Calculated properties

[DFT-PBEsol] ordered AlTa₀.₅Nb₀.₅O₄ [Cm]: atomic volume = 12 Å³/atom
[MACE-MPA-0+D3(BJ) (machine-learned potential)] t-elemental selenium, I_Se, substitution level 1/27: ΔE_sub = 0.1 eV
[DFT-PBEsol] ZrSiSe (zirconium silicon selenide) [P4/nmm]: unit-cell parameter a = 3.606 Å, cell length c = 8.300 Å, density = 6.103 g/cc, average nearest-neighbor distance ⟨d_NN⟩ = 2.676 Å, shortest interatomic distance = 2.550 Å [experiment: a = 3.63, c = 8.36 Å (PbFCl type, X-ray diffraction), density = 5.98 g/cm³ (tetragonal, X-ray density)]
[DFT-PBE] N₃TiVZr [P3m1]: unit-cell parameter a = 3.072 Å, cell length c = 7.440 Å
[EAM (force field)] Fe2CoPt [Cmcm]: atomic volume = 12 Å³/atom
[DFT-PBE] Ti2AuCu [P4mm], (110) surface, 9.0 Å film: calculated band gap = 0.0 eV
[PET-MAD-S 1.6 (machine-learned potential)] Al₂BiP [R3m]: atomic volume = 26 Å³/atom
[SevenNet-0 (machine-learned potential)] Al4BP5 [Cm]: incompressibility = 98 GPa
[DFT-PBE] GeSb2SeTe3 [R3m], neutral Li interstitial, 28-atom cell, from the pure elements (remark: doubtful: it includes the strain energy of another functional's geometry): ΔE_f = -0.5 eV
[DFT-PBEsol] CsO₄Se [I4₁/amd]: unit-cell parameter a = 5.714 Å, cell length c = 14.60 Å, density = 3.846 g/cc, average nearest-neighbor distance ⟨d_NN⟩ = 1.897 Å, average distance from Se to its 4 nearest neighbors = 1.658 Å
[DFT (LDA)] Al2InGa3Sb6 [Cm], (010) surface, 19.7 Å film (remark: doubtful: it includes the strain energy of another functional's geometry): surface energy σ = 0.7 J m-2
[DFT (LDA)] MoReS₄ [Pm], two-dimensional (2D) nanosheet, N = 2 layers: E_vac − E_F = 4.7 eV